formula; symmetry; case; functional; calculated lowest direct bandgap [eV]
ZrHfSr2O6; I4/m, #87; (110)-plane biaxial strain: -3%, cell clamped out of plane; DFT-HSE06; 5.592